Formula  Symmetry  Method  Calculated band gap [eV]
Pd2Ga2Ge  #164  HISS  0.00
ZrTi2TaN4  #160  SOGGA  0.00